Simulation summary

HSE06 on r2SCAN geometries gives an In atom (with a share of the trapped electrons; neighbours O at 2.10, 2.19, 2.20 and 2.37 Å; nearest metal In at 2.96 Å; 2.75 Å from the defect) at interstitial H (charge -1; as a hydroxyl; nearest metals In at 2.7 Å, In at 2.8 Å, In at 2.8 Å, Ga at 2.9 Å and Zn at 3.3 Å) in amorphous mixed oxide of indium, gallium and zinc in the atomic proportions 3:1:2 (remark: such values missed their lab check, which had only other elements; a learned potential made the glass; it may ionize in a larger cell; metals trap two of the electrons, and in HSE06 such forms are almost never as stable as charge +1) an indium-115 quadrupolar coupling C_Q of 269 MHz and a quadrupolar asymmetry of 0.63. LAK on r2SCAN geometries predicts that an O atom (neighbours Ga at 1.80 Å (which has 3 O), Ga at 1.91 Å (5 O), In at 2.28 Å (6 O); 2.0 Å from the defect) at an O vacancy (charge +1; the missing O was bonded to 3 Ga; nearest metals Ga at 1.7 Å, Ga at 1.9 Å, Ga at 2.2 Å, Ga at 3.4 Å and Ga at 3.5 Å) in non-crystalline In-Ga oxide of metal composition In:Ga = 1:5 (remark: a learned potential made the glass; this form is never the stable one in HSE06) has an integrated s spin density within the atom's PAW sphere of 0.005 electrons and a p-orbital spin population in the atom's PAW sphere of 0.071 electrons. HISS gives missing O atom with 2 F atoms added, near the boundary of amorphous SiO2 on amorphous InGaZnO4 (a-InGaZnO4 side of interface 1, d = 3.3 Å) (remark: one site in one model; shallow levels aren't counted) a lowest-formation-energy charge state across the whole amorphous InGaZnO4 band gap of 0.00 e. HSE06 ΔSCF on r2SCAN+rVV10 geometries predicts that an N atom (in C5H9N2, which has no bond to the surface; bonded to 3 C; one of 2 alike) of reacted 1,3-dimethylimidazol-2-ylidene (turned into C5H9N2 (with H from the slab, with no bond to the surface)) on (100)-oriented Si0.5Ge0.5 in the 2×1 dimer reconstruction with one chemisorbed H at every dimer atom (surface coverage 0.82 nm⁻²) (remark: one random arrangement of the alloy; other products may be lower; a charge-transfer final state, so the main line may lie higher) has a N 1s binding energy (referenced to the vacuum level of the adsorbate-free surface, calibrated to one measured line) of 404.84 eV. HSE06 (partly with r2SCAN force constants) + T-matrix and Boltzmann transport predicts that Se on N's site in wurtzite AlN in P63mc (charge +1, no free-carrier scattering, averaged over directions) (remark: the same calculation in r2SCAN missed its lab check on dopants that give free carriers; the defect's scattering is probably a little low) has a 300 K lattice thermal conductivity at a defect density of 1E17 cm-3 of 338 W m⁻¹ K⁻¹, a κ_ph (T = 300 K, n_def = 1 × 10¹⁸ cm⁻³) of 326 W m⁻¹ K⁻¹, a 300 K lattice thermal conductivity at a defect density of 1E19 cm-3 of 262 W m⁻¹ K⁻¹, a κ_latt(300 K) at a defect concentration of 1×10²⁰ cm⁻³ of 131 W m⁻¹ K⁻¹ and a κ_ph (T = 300 K, n_def = 1 × 10²¹ cm⁻³) of 42.9 W m⁻¹ K⁻¹. r2SCAN predicts that a Ga atom (bonded to 5 O; 3.93 Å from the defect) at an O vacancy holding one H (charge +1; as H on metal; the missing O was bonded to 2 In and 1 Ga; nearest metals Ga at 1.7 Å, In at 2.1 Å, In at 3.3 Å, In at 3.5 Å and Ga at 3.6 Å) in amorphous mixed oxide of indium, gallium and zinc in the atomic proportions 2:3:1 (remark: such values missed their lab check; a learned potential made the glass) has a C_Q(⁷¹Ga) of 14.1 MHz and a quadrupolar asymmetry of 0.34. optB88-vdW//r2SCAN+rVV10 gives the reaction [C5H5N]* + Mo(CO)6 → [C5H5N]Mo(CO)5* + CO at a full inhibitor layer of pyridine (bound by pyridine → pyridine*; 0.9 per nm²) on a-Al2O3 (7.2 OH/nm²) (1.11 nm² supercell) (remark: not checked against measurements; from a constrained structure, not a true saddle; one patch of a glass that a learned potential made; the slab has a lower form) a transition-state energy referenced to the reactants at infinite separation of 1.27 eV and an energy barrier with respect to the adsorbed state of 2.30 eV. binary-encounter-Bethe (BEB) theory on Hartree-Fock orbitals with an ωB97M-V threshold predicts that gaseous SiBr3 (name: tribromosilyl radical) (remark: not checked against measurements) has a rate coefficient for ionization by electron impact (Maxwell–Boltzmann distribution, k_BT_e = 2 eV) of 4.5e-16 m³/s, a rate coefficient for ionization by electron impact (Maxwell–Boltzmann distribution, k_BT_e = 3 eV) of 3.6e-15 m³/s, a rate coefficient for ionization by electron impact (Maxwell–Boltzmann distribution, k_BT_e = 5 eV) of 2.3e-14 m³/s and a rate coefficient for ionization by electron impact (Maxwell–Boltzmann distribution, k_BT_e = 10 eV) of 1.1e-13 m³/s. r2SCAN predicts that an interstitially incorporated O2 molecule in amorphous indium-zinc oxide (In:Zn molar ratio of 1:5) (charge -2, as a peroxide ion, with O bonded to Zn at 1.93 Å, Zn at 2.25 Å, Zn at 2.30 Å, and O bonded to Zn at 2.13 Å, Zn at 2.20 Å, Zn at 2.24 Å) (remark: a learned potential made the glass) has an O–O bond length of 1.504 Å, a highest defect-mode frequency in the harmonic, fixed-host approximation of 828 1/cm and an average partial charge of that oxygen from Bader analysis of -0.74 e. LAK with a full core hole on r2SCAN geometries gives an O atom (neighbours Ga at 1.83 Å (which has 4 O), Zn at 2.00 Å (4 O), In at 2.08 Å (5 O)) in low-density amorphous InGaZnO4 (4.75 g/cm³) (defect-free quenched configuration #1, spectral broadening 1 eV, measured ZnO peak used as the energy calibration standard) (remark: such values missed their lab check; a learned potential made the glass) an oxygen K-edge photoabsorption onset (defined by σ reaching 0.25 Mb) of 531.38 eV, a centroid energy of the O K-edge absorption spectrum between 528 and 548 eV of 538.54 eV, an E_peak (O K-edge XAS, peak 1 of 3) of 534.8 eV, an O K-edge photoabsorption peak location (no. 2 of 3) of 540.7 eV and a photon energy at the 3rd of 3 O K-edge absorption maxima of 546.2 eV. r2SCAN+rVV10//rev-vdW-DF2 gives the reaction Rh(cod)(Cp)* → Rh(cod)* + (Cp)* on Rh(111) precovered with 5.1 O per nm² (1.57 nm² cell, cod: 1,5-cyclooctadiene) (remark: the same calculation in rev-vdW-DF2 missed its lab check on clean surfaces' barriers; any barrier to entering the layer is left out; the saddle is mainly another motion than the bond's breaking; the slab's lower magnetic state isn't used) an E_TS relative to the gas-phase reactant of -1.36 eV. r2SCAN+rVV10 gives the reaction N-H* + HfCp2Me2 → N-Hf(C5H5)2Me* + CH4 (HfCp2Me2 = bis(cyclopentadienyl)dimethylhafnium) at a full inhibitor layer of acetylacetone (enol) (bound by Hacac + NH2* → C5H7O2* + NH3; 3.4 per nm²), less one molecule per cell, on amorphous Si3N4 film surface with NH2 and NH site densities of 4.3 and 4.3 nm⁻², respectively (1.16 nm² supercell) (remark: one patch of a glass that a learned potential made; the slab has a lower form) a Bader charge of the reacting N atom at the transition state of -1.79 e, a Bader charge of the reacting H atom at the transition state of 0.37 e, a Bader charge of the reacting Hf atom at the transition state of 2.21 e and a Bader charge of the reacting C atom at the transition state of -0.43 e.